First-principles data

According to DFT-HSE06, BaSrZnP2 (Cmc21) has a volume of 26.9 Å³ per atom. According to PET-OMat-S (machine-learned potential), Y3Ru2Ga (P4/mmm) (remark: without LO-TO splitting) has a top optical phonon of 199 cm⁻¹. In the lab, ZnSiAs2 (I-42d) at ambient pressure shows a smallest direct gap of 2.12 eV (300 K, reflectance spectra). According to DD-RSH-CAM, chalcopyrite zinc silicon diarsenide (external pressure of 6 GPa) has a calculated smallest direct gap of 1.569 eV. According to DFT-r2SCAN, Cu2GeS2Te (Imm2) has an energy of formation of -0.31 eV per atom. According to DFT-r2SCAN, Cd2TiSe2S2 (Fmm2) has a density of 4.270 g/cm³, a mean distance to the nearest neighbour of 2.386 Å, a lattice constant a of 8.304 Å, a lattice constant b of 8.538 Å, a lattice constant c of 10.85 Å and a mean distance from the Ti site to its 4 nearest neighbours of 2.335 Å. According to DFT-r2SCAN, Zr6Si2P (P-62m) has an energy of formation of -0.94 eV per atom. According to PET-OMAD-S (machine-learned potential), MgPbSe2 (P-3m1) has a volume of 24.5 Å³ per atom. According to DFT-PBEsol, CaCuTeF (P4/nmm) ((001)-plane biaxial strain: +0.75%) (remark: without LO-TO splitting) has a top optical phonon of 279 cm⁻¹. According to DFT-r2SCAN, MgZrIrGa (F-43m) has a hole mass (harmonic mean over directions) of 0.528 m_e, a shear modulus (Hill average) of 55.11 GPa, a Young's modulus (Hill average) of 147.4 GPa, an elastic constant C11 of 181.3 GPa and an elastic constant C12 of 136.7 GPa. According to DFT-r2SCAN, HfRh2Zn (I4/mmm) (keeping the TaRh2Zn lattice) has a lowest optical phonon at the zone centre (negative if imaginary) of 146.0 cm⁻¹. According to DFT-HSE06, Hf5Hg (P4/mmm) (remark: without LO-TO splitting) has a top optical phonon of 145 cm⁻¹. According to WC, ordered Hg0.5Mg0.5Se0.75Te0.25 (P-4m2) has a mean electron mass of 0.06 electron masses. According to DFT (LDA), MgPt6Ag (Fm-3m) has an energy of formation of -0.28 eV per atom. According to DFT-r2SCAN, Mg2CdZn3Te6 (P3m1) has a mean electron mass of 0.15 electron masses. At the PET-OMat-S (machine-learned potential) level, Zr3TiBi2Sb2 (P3m1) (remark: without LO-TO splitting) shows a top optical phonon of 227 cm⁻¹. According to DFT (LDA), Ca4In (I4/m) (remark: without LO-TO splitting) has a top optical phonon of 173 cm⁻¹.